[PBE0@PBE] InGa₂Al₃Sb₆ in Cm: computed direct gap Eg,dir = 1.869 eV